- a-Si3N4 surface at coverages of 4.3 nm⁻² for NH2 and 4.3 nm⁻² for NH, etch step (*N)2SiF2 + HF(g) → (*N)SiF3 + *NH (HF breaking the Si-N back bond, with a neighbouring group of the surface as the proton's relay; once the site has reacted with 1 HF; the site also has a dative bond to *NH), at the Si that starts bonded to F at 1.64, F at 1.68, N at 1.86, N at 1.96 and N at 1.97 Å, whose 1.86 Å bond breaks, 1.16 nm² cell: r2SCAN+rVV10 (remark: not checked against measurements; its edge-sharing tetrahedra may be unusually reactive; one patch of a glass that a learned potential made; one site of one small amorphous model; other bonds change too; the surface is metastable, as it has a lower form) reaction energy (from the separated reactants to the product) -4.03 eV
- In-doped wurtzite AlN with In on 16.7% of cation sites, ε = -1% (biaxial), (0001) film, Al40In8N48 SQS supercell, collective wurtzite-to-wurtzite inversion via the layered-hexagonal geometry: r2SCAN+rVV10 (remark: this method missed its lab check; real films switch at far lower fields) intrinsic coercive field from the path's steepest slope (forward) 46.1 MV/cm, intrinsic coercive field from the path's steepest slope (backward) 45.8 MV/cm
- glassy AlN, reaction Al-N + HCl → Al-Cl + H-N of one molecule with one Al-N bond, at one 1.86 Å bond picked for a low transition state and for a low product, with the attacked Al bonded to 4 N, and the leaving N to 4 Al at angles of 86°, 107° and 162° to the bond: r2SCAN+rVV10 (remark: this method missed its lab check on reaction energies; a learned potential made the glass; other bonds change too; the search is unsure in glasses with a metal; the molecule falls apart with no barrier; the attacked bond doesn't fully break) reaction energy (from the free gas and the empty glass, negative if favourable) -0.74 eV
- MgO (Fm-3m), P on O's site, net spin 1 μB at charge +2 and 2 μB at charge +1: r2SCAN (remark: one charge is never the lowest (negative U); a lower electronic state was found; one vibration describes it poorly; such barriers missed their lab check, and real ones can be far lower) classical capture barrier from the configuration-coordinate curves (electron capture at charge +2) 0.68 eV, classical capture barrier from the configuration-coordinate curves (hole capture at charge +1) 0.10 eV
- InGaZnO4 (amorphous, quench rate = 3 K/ps), O atom (bonded to 4 In; 3.39 Å from the defect) at an O vacancy (charge 0; the missing O was bonded to 1 In, 1 Ga and 1 Zn; nearest metals Ga at 1.5 Å, Zn at 1.8 Å, In at 1.8 Å, In at 3.4 Å and Zn at 3.4 Å): HSE06 on r2SCAN geometries (remark: such values missed their lab check; a learned potential made the glass; the sign means little, as η is near 1) quadrupole coupling C_Q of ¹⁷O 1.90 MHz
- the aqueous cleavage of the Si-O bond of Si(OH)3-OSiH3 (a cluster model of SiO2) by water, 4 further explicit waters, in pure water, associative path: LC-ωPBE-D3(BJ)/SMD//B3LYP-D4 (remark: this method missed its lab check; the change with temperature is unreliable) log10 of the Eyring rate per bond in s⁻¹ (80 °C, in pure water) -1.3, log10 of the Eyring rate per bond in s⁻¹ (160 °C, in pure water) -0.7
- H-terminated Si(001)-(2×1) with one P atom in the nearest equivalent surface site not bonded to the reaction site, reaction H* + H* → H2(g) (recombinative desorption) at the two atoms of one dimer (Si-H and Si-H), no H on P, 2.36 nm² surface cell: r2SCAN+rVV10 (remark: this method missed its lab check on barriers) activation barrier 2.68 eV, reverse barrier (from the adsorbed products) 0.52 eV
- AlCl3 adsorbed on bare Re(0001), coverage 0.95 per nm², intact: r2SCAN+rVV10 in VASP (remark: this method missed its lab check; counts from the monomer, though the vapour can be largely dimers) adsorption energy (negative if bound) -2.63 eV
- cubic aluminum (Fm-3m, No. 225), N at an interstitial site (N_i): PBEsol + defect scattering theory residual resistivity in the dilute limit 3.69 μΩ cm per at.%
- dissociative electron ionisation of an isolated SnO molecule into Sn⁺, neutral O and 2 outgoing electrons: ωB97M-V//ωB97X-D3(BJ) (remark: not checked against measurements) thermochemical threshold energy at 0 K 12.28 eV
- monoclinic (P21/c) ZrO2 with Ti on 25% of the cation sites, stress-free, one quasi-random Zr24Ti8O64 cell: r2SCAN+rVV10 density 5.531 g/cm³, effective polar phonon frequency 326 cm-1
- the reaction Co(acac)2(g) + 2 SiH3CH3(g) → CoSi2(s) + 4 C2H2(g) + 4 CO(g) + 9 H2(g), acac: acetylacetonate: ωB97M(2) with measured sublimation enthalpies and rev-vdW-DF2's formation energy of the solid (remark: the same calculation in ωB97M-V missed its lab check) reaction enthalpy at 298 K 12.67 eV
- tetragonal PbTiO3(001) thin film (space group P4mm) with platinum (001) top and bottom electrodes shorted together, 17 cation planes thick, ending in PbO, fcc Pt strained to fit the film, single domain, with Ba in place of all the outermost cations at its top interface, polarized toward the top interface, at the interface that the polarization points toward: r2SCAN+rVV10 (remark: not checked against measurements) distance from the film's outermost cations to the electrode's first plane 2.99 Å, buckling of the electrode's first plane 0.03 Å, Bader charge of the nearer half of the electrode -2.90 e/nm², mean Bader charge of the film's outermost O -1.24 e, greatest height of the film's O beyond its outermost cations -0.50 Å
- the gas-phase reaction ZrMeCl3 → ZrCl3 + Me: a collision-limit estimate on PBE0-D3(BJ) (remark: not checked against measurements) log10 of an upper bound on the high-pressure rate constant in s⁻¹ (200 °C) -14.2, log10 of an upper bound on the high-pressure rate constant in s⁻¹ (300 °C) -8.6, log10 of an upper bound on the high-pressure rate constant in s⁻¹ (400 °C) -4.8
- clean Ru(0001), C atom (in CH3; bonded to 3 H, and to 3 Ru of the surface; one of 2 alike) of reacted InMe3 (split into CH3In (on Ru) and 2 × CH3 (on Ru)), surface concentration Γ = 0.99 nm⁻²: r2SCAN on r2SCAN+rVV10 geometries (remark: other products may be lower) Bader charge of C (ground state) -0.39 e, Bader charge of C (with the core hole, counting its charge) -1.20 e, adsorbate's gain of Bader electrons with the core hole (which overstates the charge transfer) 0.72
- amorphous HfO2 with 6.7×10¹⁴ OH/cm², butylamine adsorbed, lateral cell area 1.19 nm², under 10 Pa of gas: transition-state theory on ωB97M-V//r2SCAN+rVV10 (remark: not checked against measurements; one patch of a glass that a learned potential made) log10 of the equilibrium fractional coverage by the intact molecule, ignoring reactions (250 °C) -0.2